First-principles data

According to DFT-r2SCAN, LaMgRhIn3 (Pmma) has a Fermi-level DOS projected onto La 5d orbitals (per eV per La atom) of 0.64, a Fermi-level DOS projected onto La 4f orbitals (per eV per La atom) of 0.079, a Fermi-level DOS projected onto Rh 4d orbitals (per eV per Rh atom) of 0.36, a Fermi-level DOS projected onto In 5s orbitals (per eV per In atom) of 0.023 and a Fermi-level DOS projected onto In 5p orbitals (per eV per In atom) of 0.38. According to DFT-r2SCAN, MnRhIrPt (Pmmm) has a Fermi-level DOS projected onto Mn 3d orbitals (per eV per Mn atom) of 0.32, a Fermi-level DOS projected onto Rh 4d orbitals (per eV per Rh atom) of 0.73, a Fermi-level DOS projected onto Ir 5d orbitals (per eV per Ir atom) of 0.85 and a Fermi-level DOS projected onto Pt 5d orbitals (per eV per Pt atom) of 0.40. At the DFT-r2SCAN level, Mg3Rh2Ga (Fd-3m) shows a Fermi-level DOS projected onto Rh 4d orbitals (per eV per Rh atom) of 0.38, a Fermi-level DOS projected onto Ga 4s orbitals (per eV per Ga atom) of 0.10 and a Fermi-level DOS projected onto Ga 4p orbitals (per eV per Ga atom) of 0.36. According to DFT-r2SCAN, La2Rh4Ge3Si (P-4m2) has a Fermi-level DOS projected onto La 5d orbitals (per eV per La atom) of 0.78, a Fermi-level DOS projected onto La 4f orbitals (per eV per La atom) of 0.091, a Fermi-level DOS projected onto Rh 4d orbitals (per eV per Rh atom) of 0.50, a Fermi-level DOS projected onto Ge 4s orbitals (per eV per Ge atom) of 0.054, a Fermi-level DOS projected onto Ge 4p orbitals (per eV per Ge atom) of 0.42 and a Fermi-level DOS projected onto Si 3p orbitals (per eV per Si atom) of 0.53.